crystal  space group  method  theoretical Eg [eV]
ordered Si0.5Ge0.5SSe  Imma  DFT (LDA)  0.98